transition-state theory on rev-vdW-DF2//r2SCAN+rVV10 gives the reaction O-H* + ZnMe2 → O-ZnMe* + CH4 (first ligand exchange) on SiO2(101) (α-cristobalite, 4.9 single silanols/nm²) (1.63 nm² surface cell) (remark: r2SCAN+rVV10 missed its lab check on barriers) a log10 of the reaction rate per free site (s⁻¹) from the gas phase at 1 Torr and 100 °C of -1.3, a log10 of the reaction rate per free site (s⁻¹) from the gas phase at 1 Torr and 200 °C of -0.8, a log10 of the reaction rate per free site (s⁻¹) from the gas phase at 1 Torr and 300 °C of -0.5, a log10 of the reaction rate per free site (s⁻¹) from the gas phase at 1 Torr and 400 °C of -0.2, a decadic logarithm of the unimolecular rate constant (s⁻¹) for reaction of the adsorbed complex at 100 °C of 5.5 and a decadic logarithm of the unimolecular rate constant (s⁻¹) for reaction of the adsorbed complex at 200 °C of 7.0.

r2SCAN on HSE06 geometries predicts that the Ta–Zn complex (Ta_Sn–Zn_Sn) in rutile SnO2 (charge 0, spin 1/2, about Cs symmetry, nucleus: O with 2 Sn at 2.14 to 2.17 Å and 1 Zn at 2.27 Å, with the most spin) (remark: in a test radical the isotropic part was over 25% off the all-electron value) has a ¹⁷O A_iso of -94.4 MHz and a ¹⁷O anisotropic HFCC A_aniso (A∥ = A_iso + 2A_aniso) of -117 MHz.

PBE0-D3(BJ)//ωB97X-D3(BJ) gives gaseous RhH(SH)Cl3 (remark: the singlet is spin-contaminated, so the true gap may be twice this; a species has a lower, rearranged form) a ΔE(triplet → singlet) of 4.5 kJ mol⁻¹.

r²SCAN gives an Au dopant on an Al site in ordered Ga0.75Al0.25P [P-43m, No. 215] (alloy with ordered site occupancies) a shortest Au–P bond length, q = -1 of 2.40 Å, a gold displacement from the lattice site in the -1 charge state of 0.02 Å, a shortest Au–P bond length, q = -2 of 2.40 Å and a gold displacement from the lattice site in the -2 charge state of 0.02 Å.

PBEsol on HSE06 geometries predicts that the B–C complex (B_N–C_N) in h-BN [P63/mmc, No. 194] (at the measured lattice, charge 0, spin 1/2, about C1 symmetry, nucleus: B with 2 N at 1.43 to 1.45 Å and 1 C at 1.54 Å, 2.56 Å from the atom with the most spin) has a ¹¹B Fermi contact term A_iso of 12.7 MHz, a ¹¹B anisotropic hyperfine constant b (A∥ = a + 2b) of 2.18 MHz, a C_Q(¹¹B) of 3.68 MHz and a Voronoi atomic spin population ρ of 0.029 electrons.

one-shot HSE06 on r2SCAN+rVV10 orbitals and geometries gives a (0001)-cut slab of B4 (wurtzite, P63mc) ZnO with 7 cationic layers and vacuum on both sides (2×2 supercell, 2 OH⁻ adsorbed on the positive surface and as many H⁺ on the negative surface per 36 Å² cell) (remark: not checked against measurements) an E_surf (mean of both faces, relative to the crystal and free H2O at 0 K) of 0.44 J/m^2 and an energy above the bulk hexagonal wurtzite phase (P63mc) plus free H2O at 0 K of 71.5 meV per cation.

PBEsol gives HfB2 [P6/mmm, No. 191] (AlB2-type, uniaxial tension along [2-1-10], other stress components relaxed) (remark: not checked against measurements; in r2SCAN an instability sets in before the peak) an engineering strain at the peak of the tensile stress–strain curve of 27.5 %.

HSE06 gives a Hg dopant on a Si site in β-Si3N4 [P63/m, No. 176] (charge 0, spin 1, about Cs symmetry, nucleus: Si with 4 N at 1.72 to 1.73 Å, 1.73 Å from the atom with the most spin) (remark: the isotropic part lacks core polarization) an eigenvalue of A(²⁹Si) closest to zero of 13.2 MHz, a median-magnitude eigenvalue of A(²⁹Si) of 13.9 MHz and a ²⁹Si principal hyperfine coupling constant of largest magnitude of 13.9 MHz.

RPBE on r2SCAN geometries predicts that Ge on Ru's site in amorphous Ru72B28 (mean over sites) (remark: not checked against measurements; a learned potential made the glass; some hops don't start from their lowest state; some hops differ from the host atom's; sites were chosen for an easy hop of the host's atom) has a defect-pair binding energy with a neighbouring V_Ru (positive: attractive, negative: repulsive) of 0.35 eV.

ωB97M-V/SMD//B3LYP-D4 gives neutral aqueous hydrolysis of Ge(SiH3)(OH)2–SiH3 (a cluster mimicking SiGe) at the Ge–Si bond (2 further explicit waters, in pure water, a second alternative to the lowest path found, direct path with no adduct) (remark: this method missed its lab check; ωB97M-V's barriers for Ge and SiGe are far above those from measured etch rates) an activation free energy at 25 °C (largest rise from the reactants or any earlier minimum) of 165.4 kJ mol⁻¹.

r2SCAN with half a core hole predicts that an O atom (neighbours Ga at 1.80 Å (which has 4 O), In at 2.13 Å (5 O), In at 2.20 Å (5 O); 2.74 Å from the defect) at an O vacancy (charge 0; the missing O was bonded to 2 In and 2 Ga; nearest metals Ga at 1.8 Å, In at 1.9 Å, Ga at 2.4 Å, In at 2.6 Å and Ga at 3.4 Å) in InGaZnO4 (amorphous, low density, 5.53 g/cm³) (remark: such values missed their lab check; a learned potential made the glass) has a shift in the O K-edge absorption threshold with respect to the same atom without the defect of 0.04 eV and a change in oxygen K-edge X-ray absorption centroid energy from that of the same atom without the defect of -0.34 eV.

PBEsol + Landauer transport gives the Sn-doped (20-21)[1-210] symmetric tilt grain boundary in hcp Ru (substitutional at Ru site, 1.39 solute atoms/nm²) (remark: the same calculation in r2SCAN missed its lab check on pure metals' clean boundaries; may not be converged) an additional specific resistance due to the solute of 0.103 fΩ m², an AR of 0.575 fΩ m², an average probability of electron reflection of 46.2 % and an area-normalized Landauer conductance of 0.8036 ×10¹⁵ S/m².

PBEsol ΔSCF on r2SCAN+rVV10 geometries gives an O atom (bonded to O and 3 Hf of the surface) of adsorbed atomic O on HfO2(-111) (monoclinic, fluorinated, F coverage 18.3 nm⁻²) (coverage 0.76 × 10¹⁴ cm⁻²) (remark: not checked against measurements; the surface is metastable, as it has a lower form; a bond of the surface opens; less sure, as electrons probably drifted into a level that the hole pulls down) an O 1s BE shift from O with 2 bonded H neighbors in H2O vapor of 0.36 eV.

HSE06 on r2SCAN geometries gives an O atom (bonded to 1 Ga and 3 Zn; 2.60 Å from the defect) at an O vacancy with one H 2.9 Å away (charge -1; as H on metal; the missing O was bonded to 1 In, 1 Ga and 2 Zn; the metals nearest to the vacant site are Ga at 1.7 Å, In at 1.9 Å, Zn at 2.2 Å, Zn at 2.3 Å and In at 3.6 Å) in amorphous phase of In-Ga-Zn-O with 3:2:1 cation stoichiometry (remark: such values missed their lab check; a learned potential made the glass; it may ionize in a larger cell; metals trap two of the electrons, and in HSE06 such forms are almost never as stable as charge +1; the sign means little, as η is near 1) an oxygen-17 quadrupolar coupling C_Q of -2.47 MHz.

HSE06 predicts that F on O's site next to a vacancy of Ga in β-Ga2O3 [C2/m] (on the Ga site with 4 O neighbours at a mean 1.84 Å and the O site with 3 Ga neighbours at a mean 1.91 Å, net spin 1 μB at charge -1 and 0 μB at charge -2, in a metastable form at charge -1) (remark: the carrier changes its orbital on the way; such barriers missed their lab check, and real ones can be far lower) has a classical e⁻ capture barrier (CCD curve crossing, q_initial = -1) of 0.31 eV and a non-radiative electron-capture barrier by Marcus theory, starting from charge state -1 of 0.43 eV.

rev-vdW-DF2 predicts that an ordered monolayer of the phosphonic acid C4H11O3P (R-PO(OH)2 → RPO3H* + H*, R = butyl, H* on a surface anion) on (001) face of bare monoclinic ZrO2 (remark: this kind of calculation missed its lab check; at one density or more, protons moved, so the layer isn't quite the equation's product; at one density or more, includes a rearrangement of the surface) has a surface density that minimises the energy per molecule, of the two values 2.48 and 3.73 of 2.48 molecules/nm².